DFT results

r2SCAN with half a core hole gives an O atom (neighbours Ga at 1.85 Å (which has 4 O), Zn at 1.87 Å (3 O), Zn at 1.99 Å (4 O)) in amorphous InGaZnO4 of low density (5.24 g/cm³) (defect-free, quenched sample 3, 1 eV broadening, energy scale calibrated to ZnO's measured peak) (remark: such values missed their lab check; a learned potential made the glass) an O K-edge absorption onset at a cross section of 0.25 Mb of 532.11 eV, a centre of gravity of the oxygen K-edge X-ray absorption spectrum over 528–548 eV of 538.98 eV, an O K-edge XAS peak position (1st of 2 peaks) of 535.5 eV and a photon energy of O K-edge absorption peak 2 of 2 of 538.9 eV.

DFT (PBEsol) gives AlN (wurtzite), Ca content 12.5% and Si content 12.5% of cation sites (fully relaxed Al₃₆Ca₆Si₆N₄₈ supercell, one special quasi-random structure) (remark: the same calculation in r2SCAN+rVV10 missed its lab check) an electromechanical coupling coefficient k_t² of 7.5 %.

r2SCAN meta-GGA predicts that a free-standing 0.84 nm thick (10-10) film of molybdenum monophosphide (MoP) (space group P-6m2) (6-atomic-layer slab with inequivalent surfaces, ordered H overlayer adsorbed on the P-terminated top at a coverage of 9.7 atoms nm⁻², current in the [1-210] direction at 300 K) (remark: not checked against measurements) has a ballistic-limit G/W of 6.46 G₀/nm, a specific ballistic conductance Gb/A of 0.595 ×10¹⁵ S/m², a conductance per unit cross section relative to bulk in the ballistic limit of 0.993, a conductivity normalised by its bulk value at the same constant τ of 0.579 and a ballistic conductance normalized to the clean-film value in the same crystallographic direction of 0.840.

r2SCAN+rVV10 gives a full inhibitor layer of isopropanol (bound by iPrOH → C3H7O* + ½ H2) on bare Ru(0001) (1.57 nm² cell, 3.8 molecules per nm²) (remark: this method missed its lab check on layers' densities and losses) an average energy change of the reaction per molecule of -1.13 eV and a reaction energy of putting back the most weakly held molecule of -0.89 eV.

r2SCAN+rVV10 gives TaCl₅ adsorbed on θ-TaN(0001) terminated by a complete layer of NH at the sites of the next N (molecular adsorption, coverage 1.12 nm⁻²) (remark: an idealized termination) a Q_Bader(adsorbate), net of -0.35 e and an adsorbate-induced work-function shift, Δφ of 1.08 eV.

HSE06 hybrid DFT predicts that an O atom (bonded to 1 H at 0.97 Å and 2 Hf at 2.18 to 2.25 Å; bonded to the added H; 1.2 Å into the amorphous HfO2 from the interface) at an O vacancy with added H (charge +3; 0.3 Å into the amorphous HfO2 from the interface) in a stack of bilayer of a-HfO₂ on top of a-In₃GaZn₂O₈ (remark: one small model of the interface; includes a wider rearrangement of the stack; atoms move off their sites; the passivant doesn't stay bonded at the defect) has an IAO atomic charge of oxygen in the electronic ground state of -0.83 e.

optB88-vdW gives MoF6 adsorbed on bare C54-TiSi2(001) (coverage 0.64 per nm², reacted: split into MoF4 (on Si and Ti) and 2 × F (on Ti), 2 Mo-F bonds opened) (remark: not checked against measurements; the thin slab distorts; the surface is metastable, as it has a lower form; other products may be lower) a reactive chemisorption energy, gas-phase reference (negative = exothermic) of -6.96 eV.

rev-vdW-DF2 gives PF on the Co/Si-terminated (100) surface of CoSi an adsorbate net charge from Bader charge analysis of -0.42 e, a work function shift on adsorption at 1 adsorbate per 1.17 nm² of 0.33 eV and a maximum harmonic vibrational wavenumber of the adsorbate of 682 cm⁻¹.

HSE06 hybrid DFT predicts that an antimony-on-silicon substitution (Sb_Si) in β-trisilicon tetranitride (remark: a further charge may be stable; this method missed its lab check) has a maximum stable charge state of 1 e and a lowest stable charge state q of -3 e.

LC-ωPBE-D3(BJ)/SMD//B3LYP-D4 predicts that the reaction in which HF₂⁻, accompanied by NH₄⁺, splits the Si–N bond of the silicon nitride model fragment Si(NH₂)₂F-NHSiH₃ in an aqueous medium (reactants plus 3 explicit H2O, preformed etchant complex conc. 1 M, associative mechanism) (remark: this method missed its lab check) has a relative free energy ΔG of the adduct INT3 at 25 °C with the separated reactants as reference of -69.1 kJ/mol, a Gibbs free energy of the fourth transition state (H transfer) relative to the separated reactants at 25 °C of -21.2 kJ/mol, a ΔG(INT4) vs. separated reactants (adduct, 25 °C) of -25.2 kJ/mol, a free energy of the fifth transition state (hydrogen transfer) with respect to the isolated reactants at 25 °C of -20.1 kJ/mol, a ΔG of the fifth intermediate (adduct) vs. separated reactants at 25 °C of -37.4 kJ/mol and a TS6 Gibbs energy vs. free reactants (Si-N bond rupture, 25 °C) of -7.7 kJ/mol.

RPBE//r2SCAN+rVV10 gives the etch step *WCl3 + *Cl → WCl4(g) (the W is an adatom, and takes Cl from the terrace) on W(110) bearing 0.9 terrace Cl per nm² (A = 1.13 nm² per surface cell) (remark: not checked against measurements; a structure isn't fully relaxed) a reaction energy to the adsorbed product in its lowest form found of 0.81 eV.

DFT (PBEsol) gives Nb/N co-substituted polar orthorhombic ZrO₂, Nb at 12.5% of the cation sublattice and N at 6.25% of the anion sublattice (no applied stress, one quasirandom Zr₂₈Nb₄O₆₀N₄ supercell, single-domain homogeneous reversal, Pbcm-mediated, O crossing from one side of the cation planes to the other) (remark: the same calculation in r2SCAN+rVV10 missed its lab check; real films switch at far lower fields) an intrinsic coercive field from max. dE/dP along the path, forward switching of 13.3 MV/cm and an Ec,int from the path's maximum slope, backward direction of 13.4 MV/cm.

r2SCAN meta-GGA gives an O atom (bonded to 2 In, 1 Ga and 1 Zn; to 1 In, 1 Ga and 1 Zn without the defect; 2.54 Å from the defect) at an O vacancy holding one H (charge -1; as H on metal; the missing O was bonded to 1 In and 2 Ga; nearest metals Ga at 1.5 Å, In at 1.6 Å, Ga at 2.3 Å, Ga at 3.3 Å and Zn at 3.6 Å) in amorphous 1:4:1 indium-gallium-zinc oxide (remark: such values missed their lab check; a learned potential made the glass; metals trap two of the electrons, and in HSE06 such forms are almost never as stable as charge +1) a C_Q(¹⁷O) of -3.99 MHz and a ηQ of 0.64.

ωB97M-V//r2SCAN+rVV10 predicts that the reaction B2H6 → B2H6* (in which its B-H bond parts) on a-Al₂O₃ with an OH site density of 7.2 sites/nm² (slab cell with a surface area of 1.11 nm²) (remark: r2SCAN+rVV10 missed its lab check on barriers; includes a surface proton's move; one patch of a glass that a learned potential made; the slab has a lower form) has an activation barrier relative to the adsorbed state of 0.54 eV.

B2GP-PLYP-D3(BJ)//ωB97X-D3(BJ) predicts that the gas-phase dissociative ionization e⁻ + AlCpH2 → AlH2 + Cp⁺ + 2 e⁻ (remark: not checked against measurements) has a thermodynamic energy threshold E_thr at 0 K of 11.57 eV.

r2SCAN meta-GGA gives the fcc Ir(111) / L12 Al3Sc(111) junction (stack given from the bottom upwards, 13:3 matched surface cells, coherency strain up to 1.1%, azimuthal misorientation 16° between successive crystals' close-packed rows) (remark: an idealized interface) an interface plane spacing, Ir (lower) / Al₃Sc (upper) of 2.18 Å, a shortest Ir-Al distance between the lower Ir and the upper Al₃Sc of 2.42 Å and a shortest Ir-Sc distance between the lower Ir and the upper Al₃Sc of 2.55 Å.

r2SCAN+rVV10 predicts that an unsupported (110) nanosheet comprising 8 cationic layers of orthorhombic Pca21-HfO₂ (polar axis: c, biaxial strain: -1.5%, adsorbates: none) (remark: not checked against measurements) has a polar displacement in the middle of the film as a fraction of the bulk value, along the bulk displacement direction of 96 %, an abs. IP polar displacement, cations vs. anions, film center of 0.290 Å and a magnitude of the out-of-plane cation–anion polar displacement at the film center of 0.000 Å.

r2SCAN+rVV10 predicts that w-Al₀.₆₇Sc₀.₃₃N with 18.8% Ti and 6.25% compensating vacancies on the cation sublattice (fully relaxed Al₂₀Sc₁₆Ti₉N₄₈ supercell, one special quasi-random structure) has an average volume per cation of 22.75 Å3, an axial ratio c/a of 1.301 and a mean wurtzite u value of 0.4657.

HSE06 hybrid DFT predicts that the boron-cobalt pair (B_Si–Coᵢ) in diamond cubic elemental silicon (space group Fd-3m) (most favourable atomic arrangement for each defect charge) has a relaxation volume ΔV_rel of the 0 charge state of -12.9 Å3, a strain derivative of the formation energy in charge state 0 under tensile biaxial strain in the (001) plane of 99 meV/%, a strain derivative of the defect formation energy for uniaxial stress along [110] (tensile strain positive), charge state 0, minimum over defect orientations of 35 meV/% and a strain sensitivity of the defect formation energy under [110] uniaxial tensile stress, signed maximum over orientations (q = 0) of 58 meV/%.

r2SCAN+rVV10 predicts that an unsupported (-101) nanosheet comprising 8 cationic layers of m-ZrO₂ (P21/c) (NH-for-O exchange at a coverage of 3 per 35 Å² on each surface) (remark: not checked against measurements; sensitive to the arrangement of H; the k-mesh can miss a band edge) has an ionisation energy (mean of both faces) of 4.83 eV, an EA (average of both surfaces) of 1.16 eV and a calculated electronic band gap (counting any surface states) of 3.68 eV.

r2SCAN ΔSCF on r2SCAN+rVV10 geometries predicts that a surface O atom (bonded to Si, and to Sn of the adsorbate; 0.4 Å below the adsorbate-free surface's top heavy atom) beside the adsorbed product of the step Sn-O-H* + HfCl4 → Sn-O-HfCl3* + HCl (earlier: SnCl4 binds at O-H and loses Cl as HCl, then H2O replaces the grafted group's Cl with OH, releasing HCl (three times)) on α-cristobalite SiO₂(101) slab with single (Q3) silanols at a coverage of 4.9 nm⁻² (adsorption density 0.61 nm⁻²) (remark: its lab check passed, but had no case like this; the product may have lower forms) has an O 1s binding energy (referenced to the vacuum level of the adsorbate-free surface, calibrated to one measured line) of 537.49 eV, an O 1s core-level shift with respect to the substrate line of -0.48 eV, an initial-state contribution to the substrate-referenced oxygen 1s binding-energy shift of 0.11 eV and a final-state term of ΔEB(O 1s) relative to the substrate peak of -0.59 eV.

r2SCAN meta-GGA predicts that hydrogen in an interstitial position (Hᵢ) in tantalum metal (Ta) (space group Im-3m) (lowest-energy site, H coordinated by 4 Ta) has a H vibrational energy ħω (lowest of three modes, frozen host lattice) of 132 meV, a ħω_2 of H in the frozen host (ω1 ≤ ω2 ≤ ω3) of 176 meV and an energy of the highest of the three local vibrational modes of H in a frozen host lattice of 176 meV.

r2SCAN meta-GGA predicts that an O atom (bonded to 2 Ga and 1 Zn; 2.98 Å from the defect) at interstitial H (charge +1; as a hydroxyl; nearest metals Ga at 2.3 Å, Ga at 2.5 Å, Zn at 2.6 Å, In at 2.7 Å and Zn at 3.2 Å) in amorphous 2:2:1 indium-gallium-zinc oxide (remark: not checked against measurements; a learned potential made the glass; without the cell's charged background, about 0.2 eV higher per unit of positive charge; with the core hole its sign may differ) has an O 1s binding energy shift in the initial-state approximation, relative to the O mean in the pristine film of 0.38 eV and an O 1s binding energy shift in the initial-state approximation, relative to the same atom without the defect of 0.17 eV.

transition-state theory on optB88-vdW//r2SCAN+rVV10 gives ethanol adsorbed on amorphous WO₃ surface bearing 4.1 OH groups per square nanometer, a model of the native oxide on W metal (surface cell area 1.46 nm², p = 10 Pa) (remark: not checked against measurements; one patch of a glass that a learned potential made) a log10 θ_mol,eq (fractional, non-reactive) at 250 °C of -4.8.

r2SCAN+rVV10//rev-vdW-DF2 gives the step in which surface-bound Al(N(CH₃)₂)3 and TiCl₄ react to leave Al(N(CH₃)₂)3Cl and TiCl₃ bound to the aluminum-terminated (110) face of gamma-TiAl (remark: the same calculation in rev-vdW-DF2 missed its lab check; the slab's lower magnetic state isn't used) an energy barrier measured from the isolated adsorbed reactants of 1.18 eV.

HSE06 (partly with r2SCAN force constants) + T-matrix and Boltzmann transport gives a bismuth-on-carbon substitution (Bi_C) in 4H-carborundum (4H polytype, C(h) site, q = +1, no phonon-carrier scattering, defect concentration 1×10²⁰ cm⁻³) (remark: the same calculation in r2SCAN missed its lab check on dopants that give free carriers; from a small supercell, whose images affect the defect strongly) an average phonon-defect scattering rate at 2 THz due to the mass difference only of 6.1 ns⁻¹, an average phonon-defect scattering rate at 3 THz due to the mass difference only of 92 ns⁻¹, an average phonon-defect scattering rate at 4 THz due to the mass difference only of 920 ns⁻¹, an average phonon-defect scattering rate at 6 THz due to the mass difference only of 120 ns⁻¹, an average phonon-defect scattering rate at 8 THz due to the mass difference only of 61 ns⁻¹ and an average phonon-defect scattering rate at 12 THz due to the mass difference only of 80 ns⁻¹.

r2SCAN+rVV10 gives a shorted capacitor of wurtzite Al0.67Sc0.33N (0001) between Al-ended CoAl(001) electrodes (8 cation planes thick, ordered alloy with zigzag chains of the rarer cation, CsCl-type CoAl strained to fit the film, abrupt single-domain model) (remark: not checked against measurements) a minimum in-plane principal strain applied to the electrode to match the film (positive for tension) of 0.1 % and a maximum principal strain of the electrode matched to the film (tensile positive) of 4.5 %.

DFT (PBEsol) predicts that the A step (close-packed, with a square microfacet) on the (111) surface of NiSi2 (fluorite structure, unreconstructed, terrace ending in a whole Si-Ni-Si layer, one layer high, from the vicinal (223) surface with terraces 15.4 Å wide, lowest-energy edge termination in PBEsol at midway chemical potentials, whose least coordinated atom is Si with 5 neighbours, stoichiometric, for the Si atom with 5 neighbours within 2.80 Å) has an atomic shift from the bulk-truncated position perpendicular to the vicinal plane (positive toward the vacuum) of -0.09 Å and an average bond length change relative to bulk of -2.8 %.

transition-state theory on r2SCAN+rVV10 (no better than guessing on published processes) gives the initial uptake of methoxo(methyl)bis(methylcyclopentadienyl)hafnium with no inhibitor on Cu(111) (clean) vs. a-Al₂O₃ (7.2 OH nm⁻²) (precursor supplied at 10 Pa) (remark: this method missed its lab check on sticking probabilities; first steps on ideal surfaces, not a film's selectivity; one patch of a glass that a learned potential made; the limits are for a further step that takes 1 s or no time; the slab has a lower form; this approach missed its lab check on selectivity; uptake on Cu(111) may be too high) a lower bound on log10(r_uptake on Cu(111) / r_uptake on Al₂O₃) at 150 °C of -4.6, a lower bound on log10(r_uptake on Cu(111) / r_uptake on Al₂O₃) at 250 °C of -3.7, a lower bound on log10(r_uptake on Cu(111) / r_uptake on Al₂O₃) at 350 °C of -2.7, an upper limit of the log10 uptake-rate ratio Cu(111)/Al₂O₃ at 150 °C of 0.6, an upper limit of the log10 uptake-rate ratio Cu(111)/Al₂O₃ at 250 °C of 1.3 and an upper limit of the log10 uptake-rate ratio Cu(111)/Al₂O₃ at 350 °C of 1.5.

r2SCAN with a full core hole predicts that an O atom (neighbours Zn at 1.89 Å (which has 4 O), Zn at 1.93 Å (4 O), Zn at 2.04 Å (4 O), Zn at 2.40 Å (5 O)) in amorphous 1:1:2 indium-gallium-zinc oxide (pristine, quenched model 2, 1 eV broadening, energies calibrated against the measured ZnO peak) (remark: not checked against measurements; a learned potential made the glass) has a peak absorption cross section at the oxygen K edge (1st peak out of 2) of 1.19 Mb and an O K-edge absorption cross section at the 2nd of 2 peaks of 0.51 Mb.

RPBE at r2SCAN's lattice predicts that carbon in an interstitial position (Cᵢ) in wurtzite aluminium nitride (space group P6₃mc) (C3v-symmetric defect, net charge +2) has a d(C–N) at the defect of 1.198 Å.

harmonic transition-state theory on optB88-vdW//rev-vdW-DF2 predicts that Rh(CH₂CHCHCH₂)_ads → Rh_ads + CH₂CHCHCH₂_ads on rhodium (111) (remark: the same calculation in rev-vdW-DF2 missed its lab check on barriers; the saddle has no imaginary mode on a rigid slab) has a log10 of the rate constant of the forward reaction in s⁻¹ at 200 °C of 7.9, a log10 of the rate constant of the forward reaction in s⁻¹ at 300 °C of 8.6, a log10 of the rate constant of the forward reaction in s⁻¹ at 400 °C of 9.1 and a log10 of the reverse rate coefficient in s⁻¹ per surface site at 300 °C, for unit coverages of the reacting species of 10.1.